Relaxed structures from a DFT study of interstitial C near the interface of Al2O3 on 4H-SiC(0001)

They can include metastable forms and reference structures, such as a clean host or a free molecule. Learned potentials proposed many of the starting structures, and made any amorphous part.

A periodic cell (Al50C76H4O81Si75, charge +2), relaxed in r2SCAN:
286
Lattice="11.0974 0 0 -0.4268 11.0892 0 0.2194 0.2714 24.2736" pbc="T T T"
C 8.151 0.856 0.149
C 10.3 3.136 0.233
C 7.282 3.793 0.201
C 4.231 4.499 0.221
C 5.136 1.563 0.324
C 6.44 6.709 0.265
C 0.422 8.225 0.281
C 8.673 8.984 0.276
C 5.532 9.676 0.256
C 0.042 0.168 0.353
C 2.176 2.367 0.411
C 1.254 5.284 0.399
C 9.421 6.028 0.443
C 3.392 7.577 0.365
C 2.556 10.511 0.425
Si 6.445 0.318 0.832
Si 8.572 2.579 0.81
Si 5.569 3.318 0.846
Si 4.697 6.24 0.817
Si 6.851 8.452 0.817
Si 7.689 5.492 0.921
Si 1.685 7.039 0.944
Si 8.969 10.749 0.877
Si 3.481 1.12 1.041
Si 0.41 1.918 0.971
Si 2.6 4.1 1.036
Si 9.877 7.736 1.028
Si 3.89 9.249 1.004
Si 0.841 9.93 0.96
Si 10.67 4.79 1.077
C 6.437 0.341 2.748
C 8.569 2.564 2.741
C 4.703 6.265 2.745
C 6.882 8.477 2.734
C 0.46 1.853 2.832
C 5.572 3.308 2.76
C 7.699 5.504 2.804
C 1.719 7 2.828
C 0.869 9.96 2.827
C 8.996 10.71 2.77
C 3.443 1.108 2.873
C 2.581 4.064 2.876
C 10.684 4.78 2.905
C 9.844 7.742 2.869
C 3.86 9.245 2.852
Si 9.831 1.343 3.425
Si 6.86 2.069 3.385
Si 5.987 5.028 3.41
Si 8.124 7.233 3.432
Si 5.159 7.981 3.398
Si 7.284 10.201 3.396
Si 1.727 0.598 3.458
Si 3.886 2.833 3.466
Si 0.879 3.559 3.502
Si 8.963 4.271 3.456
Si 3.019 5.792 3.456
Si 0.025 6.511 3.493
Si 2.154 8.724 3.46
Si 10.258 9.474 3.454
Si 4.317 10.954 3.455
C 1.731 0.579 5.335
C 9.839 1.324 5.319
C 6.855 2.055 5.293
C 3.876 2.806 5.344
C 8.977 4.268 5.34
C 5.994 5.015 5.307
C 3.018 5.763 5.34
C 8.127 7.228 5.32
C 5.153 7.968 5.298
C 2.156 8.708 5.338
C 10.263 9.459 5.332
C 7.282 10.185 5.294
C 4.301 10.934 5.331
C 0.884 3.538 5.367
C 0.024 6.494 5.361
Si 6.436 0.329 5.932
Si 3.444 1.073 5.948
Si 8.55 2.545 5.949
Si 5.588 3.292 5.943
Si 7.698 5.504 5.949
Si 4.729 6.245 5.947
Si 6.853 8.46 5.935
Si 3.873 9.198 5.939
Si 8.98 10.685 5.939
Si 0.452 1.807 5.958
Si 2.596 4.034 5.969
Si 10.688 4.764 5.971
Si 1.732 6.981 5.967
Si 9.832 7.727 5.951
Si 0.877 9.937 5.951
C 6.428 0.308 7.816
C 3.444 1.056 7.825
C 0.459 1.79 7.837
C 8.55 2.533 7.838
C 5.591 3.279 7.83
C 10.691 4.748 7.848
C 7.708 5.499 7.835
C 4.73 6.228 7.833
C 1.73 6.953 7.843
C 9.835 7.715 7.825
C 6.85 8.448 7.821
C 3.865 9.18 7.826
C 0.882 9.914 7.827
C 8.983 10.671 7.822
C 2.597 4.011 7.851
Si 5.158 1.548 8.438
Si 3.439 7.446 8.448
Si 2.586 10.419 8.445
Si 10.702 11.144 8.438
Si 8.122 0.802 8.452
Si 2.172 2.282 8.463
Si 10.263 3.014 8.453
Si 7.288 3.785 8.48
Si 4.31 4.5 8.467
Si 1.304 5.225 8.478
Si 9.414 5.993 8.465
Si 6.433 6.725 8.476
Si 0.447 8.182 8.455
Si 8.552 8.941 8.451
Si 5.573 9.669 8.453
C 5.162 1.539 10.312
C 10.258 2.987 10.332
C 9.427 5.993 10.341
C 3.423 7.415 10.331
C 0.454 8.154 10.346
C 8.547 8.935 10.335
C 2.584 10.411 10.342
C 10.711 11.117 10.316
C 8.108 0.783 10.354
C 2.184 2.264 10.376
C 7.3 3.79 10.404
C 4.316 4.476 10.368
C 1.301 5.184 10.384
C 6.435 6.718 10.375
C 5.553 9.646 10.354
Si 3.474 1.04 10.947
Si 0.456 1.757 10.905
Si 8.551 2.507 10.915
Si 3.835 9.129 10.901
Si 0.885 9.874 10.927
Si 8.991 10.653 10.893
Si 6.393 0.278 10.952
Si 5.604 3.246 10.965
Si 2.61 3.984 10.964
Si 10.663 4.72 10.972
Si 7.745 5.538 11.036
Si 4.729 6.213 10.962
Si 1.723 6.9 10.951
Si 9.835 7.711 10.957
Si 6.839 8.443 11.005
H 0.463 1.698 12.385
H 4.677 6.205 12.457
O 3.682 9.154 12.546
O 9.116 10.71 12.537
O 6.214 0.238 12.601
O 3.646 1.067 12.63
O 8.502 2.449 12.586
O 5.605 3.1 12.634
O 2.766 3.955 12.643
O 10.527 4.655 12.561
O 1.797 6.836 12.609
O 9.719 7.877 12.629
O 6.89 8.404 12.646
O 0.855 9.666 12.577
O 7.901 5.738 12.669
Al 4.212 10.701 13.386
Al 8.101 7.373 13.479
Al 3.983 2.77 13.609
Al 2.013 8.42 13.612
Al 10.252 9.437 13.605
Al 9.658 1.034 13.729
Al 9.384 3.99 13.704
Al 6.922 2.248 13.779
Al 2.594 5.356 13.897
O 10.385 2.576 14.213
O 10.58 11.095 14.391
O 7.998 0.832 14.458
O 8.544 9.059 14.495
O 2.731 10.087 14.528
Al 7.06 10.221 14.541
O 7.764 3.673 14.618
O 5.217 1.83 14.661
O 3.954 4.297 14.725
O 2.915 7.015 14.663
O 0.448 8.638 14.707
O 2.165 1.73 14.781
O 5.263 10.027 14.755
Al 1.215 11.101 14.804
O 1.299 4.532 14.957
Al 0.796 2.789 15.069
O 9.766 5.122 15.129
O 7.787 6.823 15.215
Al 7.95 5.08 15.713
Al 3.974 9.457 15.879
Al 0.17 5.468 15.955
Al 8.228 8.357 16.197
Al 4.873 1.415 16.299
Al 4.466 4.343 16.398
Al 2.904 7.061 16.412
O 7.313 9.927 16.379
Al 0.481 8.611 16.507
O 0.815 10.648 16.547
O 1.018 6.855 16.605
O 11.137 2.294 16.671
O 6.251 4.398 16.706
O 4.613 7.833 16.677
O 2.43 8.794 16.748
O 3.704 11.012 16.818
O 6.433 1.465 17.143
O 9.795 8.562 17.057
O 4.078 2.745 17.175
O 3.265 5.447 17.217
O 8.747 4.891 17.396
Al 0.5 0.853 17.58
O 0.301 4.674 17.615
Al 6.603 10.945 17.555
O 7.36 7.484 17.681
Al 2.228 10.363 17.747
Al 6.996 3.122 17.771
Al 10.107 3.429 17.758
Al 5.68 7.877 18.078
O 8.604 2.468 18.197
Al 1.893 5.058 18.331
O 5.509 9.704 18.31
O 2.125 0.923 18.395
Al 8.589 6.4 18.355
O 9.925 11.064 18.504
O 0.718 9.032 18.553
Al 3.386 2.115 18.685
Al 10.056 9.111 18.877
O 7.72 0.277 19.199
O 10.758 2.487 19.217
O 2.367 3.499 19.2
O 3.062 9.667 19.182
O 9.717 7.326 19.346
Al 9.373 1.241 19.368
O 6.2 3.635 19.352
O 1.766 6.384 19.501
Al 1.955 8.228 19.486
O 4.759 1.238 19.59
O 5.243 6.72 19.56
O 8.034 5.638 19.823
Al 4.565 10.484 19.766
C 6.683 10.309 19.916
Al 6.35 5.313 20.013
O 7.435 9.281 19.961
Al 1.027 2.863 20.209
Al 5.747 2.422 20.61
O 9.898 9.629 20.666
Al 9.388 6.396 20.926
O 1.379 1.327 21.039
O 2.722 8.001 21.039
O 9.608 0.982 21.189
O 0.698 4.28 21.181
Al 4.24 7.095 21.189
Al 1.548 5.966 21.387
O 4.286 10.169 21.492
Al 10.758 11.058 21.457
O 4.554 3.092 21.577
O -0.038 6.989 21.636
Al 8.409 9.206 21.556
O 7.259 2.375 21.695
O 3.369 5.611 21.662
O 6.45 5.246 21.822
O 8.264 7.444 21.834
O 0.986 9.73 21.796
O 5.635 7.937 21.919
O 9.269 4.786 21.997
Al 2.741 9.48 22.189
O 7.184 10.421 22.163
Al 8.264 0.998 22.424
Al 7.663 4.032 22.496
Al 6.809 6.839 22.625
Al 5.583 9.647 22.596
Al 2.06 1.278 22.669
Al 3.867 4.204 22.668
Al 10.856 4.303 22.743
Al 0.004 8.487 22.669
O 9.442 9.307 23.099
O 0.424 0.694 23.164
O 2.54 2.888 23.175
O 1.18 5.4 23.227
O 3.483 8.235 23.24
O 2.711 11.056 23.205
H 5.255 1.819 23.505
H 9.673 6.331 23.627

A periodic cell (Al50C76H4O81Si75, charge +2), relaxed in r2SCAN:
286
Lattice="11.0974 0 0 -0.4268 11.0892 0 0.2194 0.2714 24.2736" pbc="T T T"
C 8.179 0.839 0.15
C 10.326 3.141 0.239
C 4.285 4.493 0.179
C 5.567 9.684 0.215
C 5.179 1.572 0.319
C 7.322 3.811 0.256
C 6.481 6.725 0.258
C 0.452 8.234 0.269
C 8.703 8.992 0.276
C 0.084 0.17 0.355
C 2.237 2.367 0.355
C 1.284 5.291 0.394
C 3.427 7.573 0.35
C 2.593 10.511 0.405
C 9.452 6.039 0.454
Si 6.478 0.321 0.826
Si 8.599 2.575 0.819
Si 4.736 6.235 0.798
Si 6.882 8.463 0.809
Si 0.453 1.926 0.943
Si 5.607 3.326 0.856
Si 7.721 5.506 0.941
Si 1.714 7.045 0.938
Si 9.004 10.754 0.878
Si 3.521 1.123 1.023
Si 2.646 4.105 0.984
Si 9.907 7.746 1.029
Si 3.927 9.251 0.983
Si 0.876 9.935 0.958
Si 10.701 4.797 1.086
C 6.457 0.344 2.745
C 8.593 2.565 2.749
C 4.726 6.268 2.733
C 6.903 8.488 2.731
C 0.49 1.862 2.814
C 5.593 3.313 2.768
C 2.606 4.068 2.843
C 7.721 5.519 2.819
C 1.74 7.008 2.823
C 3.884 9.248 2.836
C 0.895 9.966 2.825
C 9.023 10.716 2.772
C 3.466 1.112 2.86
C 10.704 4.787 2.91
C 9.866 7.752 2.871
Si 1.75 0.605 3.45
Si 9.857 1.351 3.422
Si 6.879 2.073 3.387
Si 6.006 5.035 3.414
Si 3.039 5.794 3.442
Si 8.144 7.245 3.438
Si 5.179 7.985 3.391
Si 7.306 10.21 3.396
Si 4.337 10.958 3.448
Si 3.903 2.84 3.458
Si 0.906 3.566 3.49
Si 8.981 4.277 3.46
Si 0.044 6.519 3.495
Si 2.177 8.73 3.456
Si 10.281 9.483 3.456
C 1.741 0.588 5.332
C 9.852 1.334 5.319
C 6.864 2.063 5.297
C 3.883 2.814 5.341
C 8.987 4.277 5.345
C 6.003 5.025 5.312
C 3.026 5.77 5.334
C 8.138 7.24 5.327
C 5.162 7.975 5.296
C 2.167 8.716 5.337
C 10.274 9.468 5.335
C 7.292 10.194 5.296
C 4.309 10.94 5.328
C 0.896 3.547 5.362
C 0.033 6.504 5.364
Si 6.442 0.337 5.933
Si 3.452 1.082 5.946
Si 5.594 3.3 5.945
Si 4.734 6.253 5.947
Si 6.859 8.47 5.939
Si 3.881 9.206 5.939
Si 8.99 10.695 5.941
Si 0.461 1.817 5.957
Si 8.558 2.554 5.952
Si 2.603 4.043 5.969
Si 10.697 4.773 5.972
Si 7.707 5.513 5.954
Si 1.742 6.989 5.969
Si 9.842 7.737 5.957
Si 0.886 9.946 5.953
C 6.424 0.318 7.819
C 3.442 1.066 7.827
C 0.455 1.801 7.838
C 8.547 2.543 7.844
C 5.588 3.289 7.836
C 7.707 5.507 7.843
C 4.725 6.238 7.837
C 9.835 7.725 7.835
C 6.846 8.458 7.827
C 3.864 9.19 7.829
C 0.879 9.924 7.832
C 8.98 10.682 7.826
C 2.593 4.023 7.856
C 10.689 4.76 7.853
C 1.728 6.965 7.851
Si 5.154 1.558 8.443
Si 2.582 10.428 8.448
Si 10.698 11.156 8.442
Si 8.116 0.813 8.455
Si 2.166 2.292 8.464
Si 10.259 3.027 8.457
Si 7.281 3.793 8.491
Si 4.305 4.51 8.474
Si 1.298 5.237 8.487
Si 9.41 6.003 8.476
Si 6.428 6.732 8.477
Si 3.436 7.458 8.459
Si 0.444 8.194 8.468
Si 8.548 8.952 8.454
Si 5.566 9.681 8.46
C 5.146 1.549 10.318
C 10.244 3.003 10.338
C 3.412 7.43 10.347
C 8.531 8.948 10.339
C 2.569 10.42 10.344
C 10.695 11.132 10.325
C 8.091 0.795 10.358
C 2.166 2.275 10.378
C 7.28 3.798 10.426
C 4.298 4.486 10.378
C 1.283 5.2 10.398
C 9.413 6.007 10.358
C 6.421 6.723 10.372
C 0.44 8.17 10.37
C 5.536 9.662 10.366
Si 3.455 1.047 10.943
Si 0.439 1.773 10.91
Si 8.538 2.517 10.922
Si 3.819 9.146 10.922
Si 0.87 9.895 10.941
Si 8.971 10.667 10.898
Si 6.376 0.293 10.966
Si 5.576 3.253 10.989
Si 2.589 3.995 10.971
Si 10.644 4.733 10.993
Si 4.717 6.223 10.97
Si 1.711 6.914 10.97
Si 9.813 7.729 10.975
Si 6.819 8.449 10.997
Si 7.729 5.548 11.05
H 0.427 1.725 12.395
H 4.67 6.211 12.466
O 9.08 10.735 12.543
O 6.192 0.281 12.622
O 3.601 1.063 12.623
O 8.496 2.443 12.596
O 2.71 3.964 12.648
O 10.488 4.661 12.585
O 1.787 6.854 12.636
O 6.841 8.386 12.624
O 3.647 9.187 12.569
O 0.835 9.712 12.599
O 5.54 3.091 12.659
O 7.886 5.747 12.689
O 9.672 7.912 12.651
Al 4.187 10.739 13.422
Al 8.04 7.407 13.489
Al 3.866 2.727 13.648
Al 1.991 8.453 13.631
Al 10.187 9.476 13.614
Al 9.6 1.09 13.717
Al 9.312 4.025 13.721
Al 6.834 2.237 13.777
Al 2.554 5.377 13.903
O 10.316 2.622 14.287
O 10.518 11.14 14.398
O 7.953 0.888 14.491
O 8.449 9.104 14.52
O 7.674 3.686 14.592
O 2.704 10.134 14.564
O 2.127 1.758 14.716
O 5.114 1.758 14.678
O 3.86 4.279 14.733
O 2.905 7.041 14.704
O 0.391 8.664 14.704
Al 7.007 10.298 14.652
O 5.226 10.007 14.779
Al 1.163 11.119 14.767
O 1.222 4.57 14.95
Al 0.77 2.815 15.07
O 9.639 5.166 15.178
O 7.683 6.872 15.22
Al 7.771 5.112 15.665
Al 0.082 5.503 15.93
Al 3.943 9.478 15.926
Al 8.126 8.416 16.226
Al 4.865 1.386 16.366
Al 4.36 4.327 16.404
Al 2.826 7.087 16.454
Al 0.393 8.626 16.507
O 7.298 10.094 16.459
O 0.732 10.642 16.523
O 6.138 4.482 16.614
O 0.937 6.872 16.611
O 0.118 2.293 16.712
O 2.347 8.811 16.723
O 4.555 7.935 16.876
O 3.716 10.968 16.942
O 6.409 1.592 17.118
O 9.705 8.607 17.051
O 3.973 2.725 17.164
O 3.17 5.457 17.225
O 8.525 4.693 17.433
Al 7.679 0.449 17.608
Al 0.384 0.786 17.566
Al 7.078 3.253 17.638
O 0.152 4.705 17.579
O 8.644 2.174 17.73
Al 10.054 3.357 17.666
O 7.289 7.4 17.689
Al 2.127 10.346 17.736
Al 5.631 7.692 18.235
Al 1.762 5.072 18.311
O 2.002 0.889 18.404
Al 8.511 6.294 18.375
O 9.693 11.177 18.517
O 0.6 9.055 18.557
Al 3.272 2.111 18.681
Al 9.889 9.085 18.887
C 6.999 9.987 18.892
O 5.716 9.478 19.047
O 2.959 9.62 19.148
O 2.204 3.488 19.15
O 6.322 3.635 19.236
O 10.479 2.695 19.332
O 9.7 7.241 19.288
O 4.631 1.221 19.533
O 1.679 6.375 19.513
Al 1.804 8.221 19.548
O 7.868 9.285 19.472
Al 9.233 1.386 19.571
O 5.214 6.567 19.625
O 7.438 1.186 19.678
Al 4.32 10.546 19.713
O 8.004 5.605 19.878
Al 6.329 5.179 20.102
Al 0.891 2.887 20.211
Al 6.081 2.261 20.416
O 9.959 9.617 20.682
Al 9.389 6.395 20.916
O 1.356 1.355 21.016
O 2.747 7.977 21.015
O 0.68 4.284 21.221
Al 4.239 7.047 21.221
O 9.689 0.959 21.29
O 4.858 3.123 21.398
Al 1.557 5.929 21.409
O 4.328 10.189 21.428
Al 8.452 9.252 21.527
Al 10.796 11.052 21.473
O -0.026 7.013 21.612
O 3.38 5.547 21.657
O 8.255 7.507 21.756
O 1.039 9.715 21.757
O 7.392 2.47 21.855
O 6.472 5.27 21.899
O 5.645 7.939 21.883
O 9.277 4.86 22.046
O 7.164 10.4 21.966
Al 2.783 9.457 22.175
Al 8.268 0.997 22.414
Al 5.621 9.649 22.539
Al 2.109 1.272 22.633
Al 4.059 4.119 22.561
Al 7.694 4.07 22.576
Al 6.84 6.878 22.613
Al 0.024 8.494 22.655
Al 10.845 4.337 22.771
O 2.689 2.856 23.104
O 9.456 9.323 23.092
O 0.501 0.67 23.169
O 1.168 5.434 23.234
O 3.509 8.2 23.214
O 2.756 11.034 23.176
H 5.319 1.833 23.496
H 9.692 6.345 23.639

A periodic cell (Al50C76H4O81Si75, charge +1, net moment 1 μB), relaxed in r2SCAN:
286
Lattice="11.0974 0 0 -0.4268 11.0892 0 0.2194 0.2714 24.2736" pbc="T T T"
C 8.171 0.788 0.141
C 10.307 3.065 0.227
C 7.302 3.735 0.232
C 4.268 4.427 0.185
C 5.575 9.612 0.176
C 0.048 0.073 0.289
C 5.163 1.503 0.32
C 6.477 6.638 0.261
C 3.398 7.499 0.282
C 0.442 8.175 0.269
C 8.693 8.899 0.281
C 2.578 10.463 0.29
C 2.199 2.322 0.38
C 1.274 5.217 0.383
C 9.446 5.965 0.447
Si 6.472 0.251 0.81
Si 8.591 2.509 0.812
Si 4.72 6.178 0.772
Si 6.881 8.385 0.797
Si 0.445 1.825 0.886
Si 5.593 3.256 0.853
Si 7.718 5.432 0.93
Si 1.7 6.983 0.913
Si 3.911 9.189 0.899
Si 0.866 9.886 0.899
Si 8.994 10.675 0.87
Si 3.479 1.059 0.987
Si 2.623 4.037 1.008
Si 9.906 7.674 1.028
Si 10.691 4.72 1.066
C 6.453 0.28 2.73
C 8.584 2.506 2.74
C 4.715 6.21 2.713
C 6.895 8.424 2.718
C 3.456 1.042 2.831
C 0.475 1.786 2.783
C 5.585 3.252 2.758
C 7.717 5.453 2.809
C 1.733 6.943 2.804
C 3.874 9.186 2.776
C 0.898 9.909 2.786
C 9.009 10.65 2.765
C 2.6 4.008 2.854
C 10.7 4.722 2.896
C 9.865 7.686 2.868
Si 1.74 0.542 3.427
Si 9.853 1.286 3.405
Si 6.875 2.011 3.374
Si 3.896 2.772 3.443
Si 6 4.979 3.398
Si 3.031 5.738 3.433
Si 8.141 7.185 3.424
Si 5.169 7.931 3.363
Si 2.171 8.673 3.421
Si 10.283 9.425 3.433
Si 7.3 10.147 3.385
Si 4.327 10.893 3.416
Si 0.894 3.492 3.471
Si 8.98 4.216 3.45
Si 0.043 6.455 3.483
C 1.742 0.537 5.316
C 9.853 1.283 5.306
C 6.864 2.012 5.284
C 3.884 2.759 5.326
C 0.894 3.491 5.347
C 8.989 4.226 5.334
C 6.002 4.977 5.297
C 3.026 5.721 5.324
C 8.139 7.191 5.313
C 5.159 7.929 5.275
C 2.169 8.667 5.312
C 10.28 9.42 5.318
C 7.292 10.144 5.286
C 4.308 10.887 5.304
C 0.037 6.451 5.354
Si 6.441 0.287 5.919
Si 3.452 1.029 5.934
Si 0.463 1.765 5.947
Si 8.562 2.503 5.938
Si 5.594 3.251 5.929
Si 7.709 5.466 5.937
Si 4.733 6.21 5.933
Si 9.847 7.691 5.942
Si 6.859 8.423 5.924
Si 3.88 9.159 5.925
Si 0.891 9.898 5.941
Si 8.993 10.646 5.928
Si 2.604 3.992 5.952
Si 10.701 4.722 5.962
Si 1.745 6.945 5.957
C 6.429 0.28 7.806
C 3.449 1.027 7.818
C 0.465 1.761 7.832
C 8.556 2.503 7.829
C 5.594 3.251 7.819
C 2.601 3.985 7.839
C 10.7 4.721 7.845
C 7.716 5.47 7.822
C 4.731 6.204 7.822
C 1.738 6.932 7.841
C 9.844 7.692 7.82
C 6.853 8.42 7.813
C 3.868 9.155 7.819
C 0.89 9.884 7.825
C 8.988 10.643 7.815
Si 8.123 0.775 8.447
Si 5.161 1.522 8.435
Si 10.268 2.987 8.45
Si 8.557 8.916 8.448
Si 10.706 11.117 8.438
Si 2.178 2.258 8.46
Si 7.293 3.758 8.467
Si 4.313 4.476 8.457
Si 1.315 5.205 8.476
Si 9.42 5.973 8.459
Si 6.437 6.694 8.459
Si 3.445 7.427 8.456
Si 0.452 8.157 8.466
Si 5.574 9.645 8.452
Si 2.591 10.396 8.454
C 8.101 0.77 10.349
C 5.161 1.528 10.311
C 10.257 2.975 10.333
C 9.43 5.991 10.337
C 6.438 6.69 10.347
C 3.428 7.412 10.349
C 8.544 8.925 10.335
C 10.708 11.101 10.319
C 2.184 2.259 10.377
C 7.3 3.776 10.387
C 4.314 4.464 10.358
C 1.312 5.183 10.384
C 0.452 8.14 10.371
C 5.55 9.633 10.352
C 2.583 10.402 10.359
Si 0.458 1.744 10.906
Si 8.543 2.494 10.911
Si 3.839 9.129 10.937
Si 8.981 10.647 10.902
Si 6.385 0.264 10.971
Si 3.474 1.04 10.966
Si 5.604 3.239 10.957
Si 2.611 3.981 10.976
Si 10.671 4.717 10.956
Si 7.751 5.52 11.022
Si 4.737 6.199 10.955
Si 1.731 6.896 10.984
Si 9.822 7.712 10.989
Si 6.831 8.415 10.984
Si 0.88 9.864 10.951
H 0.474 1.685 12.383
H 4.703 6.185 12.45
O 10.554 4.697 12.541
O 9.089 10.737 12.543
O 6.179 0.243 12.606
O 3.638 1.103 12.647
O 8.464 2.454 12.58
O 5.602 3.14 12.629
O 6.842 8.311 12.6
O 3.684 9.187 12.585
O 0.83 9.658 12.601
O 2.771 3.992 12.657
O 7.931 5.704 12.658
O 1.822 6.851 12.652
O 9.66 7.923 12.674
Al 4.207 10.734 13.428
Al 8.04 7.37 13.472
Al 3.982 2.843 13.621
Al 9.616 1.098 13.713
Al 9.379 4.088 13.685
Al 1.977 8.475 13.684
Al 10.188 9.494 13.653
Al 6.914 2.341 13.809
Al 2.591 5.44 13.931
O 10.374 2.644 14.14
O 10.539 11.159 14.38
O 7.979 0.95 14.525
O 7.769 3.759 14.622
O 8.399 9.204 14.602
O 2.688 10.15 14.569
O 5.205 1.917 14.678
O 3.964 4.401 14.739
O 2.891 7.112 14.747
O 2.118 1.789 14.804
O 0.383 8.697 14.772
O 5.225 10.168 14.895
Al 7.029 10.411 14.9
Al 1.156 11.168 14.862
Al 0.755 2.867 15.047
O 1.298 4.604 14.97
O 9.797 5.202 15.086
O 7.771 6.869 15.186
Al 7.989 5.156 15.731
Al 0.174 5.534 15.988
Al 3.912 9.58 16.009
Al 4.845 1.457 16.307
Al 8.139 8.401 16.253
Al 4.46 4.451 16.427
Al 2.88 7.189 16.514
O 11.016 2.405 16.608
Al 0.405 8.655 16.601
O 0.641 10.746 16.59
O 1.002 6.921 16.676
O 7.262 10.048 16.685
O 6.261 4.448 16.756
O 2.357 8.922 16.815
O 4.575 7.996 16.875
O 3.565 11.135 16.895
O 4.064 2.837 17.14
O 9.707 8.56 17.099
O 6.388 1.476 17.15
O 8.885 5.055 17.343
O 3.257 5.557 17.278
Al 0.276 0.993 17.61
O 0.347 4.731 17.649
O 7.325 7.406 17.615
Al 10.086 3.558 17.724
Al 6.911 3.095 17.766
Al 2.02 10.507 17.773
Al 6.582 11.097 17.966
O 8.583 2.647 18.113
O 1.932 1.14 18.331
Al 5.713 7.889 18.269
Al 1.877 5.222 18.419
Al 8.64 6.476 18.359
O 9.664 11.164 18.514
Al 3.297 2.216 18.595
O 0.585 9.075 18.568
O 5.408 9.892 18.576
Al 9.92 9.209 18.913
O 10.73 2.496 19.151
O 2.374 3.616 19.232
O 2.666 10.055 19.337
Al 9.161 1.42 19.406
O 6.178 3.537 19.395
O 9.714 7.381 19.427
O 7.364 0.907 19.532
O 4.583 1.274 19.501
O 5.291 6.46 19.537
O 1.662 6.47 19.696
O 7.947 9.304 19.669
Al 4.254 10.57 19.7
O 8.11 5.575 19.79
Al 1.747 8.473 19.82
C 6.822 8.771 19.751
Al 6.444 5.184 19.993
Al 1.024 2.85 20.128
Al 5.943 2.106 20.469
O 3.331 8.175 20.621
O 10.077 9.798 20.784
Al 9.393 6.356 20.941
O 1.538 1.374 21.036
Al 4.363 6.908 21.068
O 9.632 1.209 21.201
O 0.627 4.187 21.18
Al 1.49 5.807 21.428
O 4.511 10.332 21.436
Al 11.171 0.265 21.472
O 1.283 9.169 21.52
O 4.438 2.587 21.63
O 3.383 5.474 21.611
Al 8.575 9.226 21.57
O 11.003 6.867 21.73
O 8.224 7.453 21.75
O 7.216 2.364 21.813
O 6.438 5.162 21.818
O 9.228 4.742 22.029
O 5.611 7.839 21.992
O 7.309 10.388 22.03
Al 2.997 1.465 22.134
Al 2.982 9.353 22.057
Al 8.285 0.988 22.407
Al 7.653 3.979 22.545
Al 5.763 9.607 22.476
Al 3.932 4.082 22.633
Al 6.838 6.785 22.62
Al 0.082 8.44 22.646
Al 10.814 4.213 22.745
O 2.743 10.976 23.035
O 0.347 0.352 23.134
O 3.363 8.023 23.14
O 9.467 9.137 23.136
O 2.586 2.836 23.176
O 1.192 5.276 23.223
H 5.359 1.769 23.5
H 9.704 6.284 23.633
